Simulation summary

formula; case; method; remark; co-adsorption energy of both molecules before reaction (negative if bound) [eV]; reaction energy (from the separated reactants to the separated products) [eV]; reaction energy (from the separated reactants to the adsorbed products, before desorption) [eV]; desorption energy of both gaseous products [eV]
α-quartz SiO2(0001) slab terminated with 9.7 fluorine atoms per nm²; "etch step (*O)SiF3 + HF(g) + H2O(g) → *OH + H2O(g) + SiF4(g) (HF breaking the last Si-O back bond, with H2O as the proton's relay; once the site has reacted with 1 HF), in-plane cell area of 1.44 nm²"; HSE06-D3(BJ)//r2SCAN+rVV10 with a ωB97M-V cluster correction; not checked against measurements; -0.67; -0.07; -1.09; 1.02